First-principles data

With r²SCAN with HSE06's shift, we obtain for amorphous 69.3HfO2·30.7Nb2O5 (remark: a learned potential made the glass) a calculated Tauc bandgap Eg of 4.27 eV and a real part of the refractive index at 633 nm of 2.138.

Calculations on amorphous 36.8La2O3·52.9ZrO2·10.3Ta2O5 with r²SCAN with HSE06's shift (remark: a learned potential made the glass) yield a calculated Tauc bandgap Eg of 5.14 eV and a real part of the refractive index at 633 nm of 2.102.

With r²SCAN with HSE06's shift, we obtain for amorphous Si0.69Al0.31O0.774N0.714 (remark: a learned potential made the glass) a calculated Tauc bandgap Eg of 5.03 eV and a real part of the refractive index at 633 nm of 1.801.

Calculations on amorphous 66.7SiO2·17.3K2O·16P2O5 with r²SCAN with HSE06's shift (remark: a learned potential made the glass) yield a calculated Tauc bandgap Eg of 6.64 eV and a real part of the refractive index at 633 nm of 1.460.